Computed values

At the MEAM (force field) level, Fe$_3$Ni [Fm$\bar{3}$m, #225] (remark: doubtful: the cell and its end members may not have kept one structure) shows an energy of mixing from Fe and Ni in the Im-3m structure of -69.99 meV/atom.